Calculated properties

crystal	symmetry	case	theory	ionization potential (IP) [eV]	measured
cubic CaF₂(311) slab	-	6.5 Å slab	HSE06	9.6	CaF2 (Fm-3m): ionisation energy = 11.96 eV (printed as work function, counted from valence band top)
monoclinic SnGeSb₄Te₈	C2/m	atomically thin sheet, 2-layer slab	LDA	4.7	-
Li2NiO2	-	(0001) film, about 10 Å thick, with Cu for the outermost Li	HSE06	4.4	-
monoclinic La₂GaN₃(001) slab	C2/c	5.9 Å slab	HISS	4.5	-
rhombohedral Na₄AgI₅(11-20) slab	R-3m	8.9 Å slab	r2SCAN-L	5.4	-
orthorhombic MgInBr₃(010) slab	Pnma	5.9 Å slab	r2SCAN+rVV10	6.5	-
orthorhombic SrSnS₂(100) slab	Pmn2₁	8.3 Å slab	r²SCAN	4.6	-
monoclinic In₂AlBSb₄(010) slab	Cm	10.7 Å slab	r²SCAN	4.8	-
orthorhombic ZrP₂O₇(001) slab	Pnnm	8.2 Å slab	r2SCAN+rVV10	7.5	-
monoclinic K₂CdCl₄(100) slab	C2/m	11.5 Å slab	optB88-vdW	6.4	-
monoclinic Hg₂ZnSeTe₂(010) slab	Cm	6.6 Å slab	r²SCAN	5.4	-
orthorhombic Rb₂PdO₂(010) slab	Cmc2₁	22.3 Å slab	PBEsol	1.8	-